Simulation summary

HSE06 ΔSCF on r2SCAN+rVV10 geometries gives a surface Zr atom (bonded to 6 O, and to O of the adsorbate; 1.5 Å below the adsorbate-free surface's top heavy atom; one of 2 alike) beside intact adsorbed Hf(OMe)4 on hydroxylated monoclinic ZrO2(-111), with 4.5 bridging OH per nm² (coverage 0.75 per nm²) (remark: its lab check passed, but had no case like this; its calibration, in a metal, may not carry over; a bond of the surface opens; less sure for a transition metal in a compound) a BE(Zr 3d5/2) relative to E<sub>vac</sub> of the surface prior to adsorption (single-line experimental calibration) of 186.13 eV.